Crystal	Symmetry	Case	Functional	Result
Cs2RbTiF6	#87	-	optPBE-vdW	near-Fermi-level density of states (DOS, window half-width ≈ 0.4 eV) 0.382 states/eV per atom; spin polarization near EF 97.51 %; maximum atom-resolved spin moment 0.889 μB
ordered ZnSe0.4Te0.6(100) slab	#44	film thickness 4.2 Å	DFT (PBEsol)	electron affinity 3.11 eV
MgY3Zn4	R-3m	In substituting for Mg, 1 in 4	DFT (r2SCAN)	unit cell dimension a 4.901 angstrom; c-axis lattice parameter 24.67 angstrom; average of the 14 shortest interatomic distances from the doping site 3.215 angstrom; ΔV/V (per-atom volumes) 0.116 %
ordered HgS0.4Te0.6	#119	-	DFT (LDA)	K0 53 GPa
GaAl3N3P	#38	neutral Al-on-Ga antisite (Al_Ga), simulation box of 64 atoms	DFT (r2SCAN)	avg. 1NN radial relaxation around the defect (+ outward, − inward) -0.041 angstrom; greatest distance moved by any host atom 0.059 angstrom
La3Ni(100) slab	#62	film thickness 10.5 Å	OFR2	work function Φ 2.93 eV
Hf2S	P63/mmc	Ga substituting for Hf, 1 in 16	DFT (PBEsol)	near-Fermi-level density of states (DOS, window half-width ≈ 0.4 eV) 0.418 states/eV per atom
Ta2RhC	#166	substitutional Mo on the Ta site (Mo_Ta), 1 in every 14 substituted	hybrid DFT (HSE06)	substitution energy 1.17 eV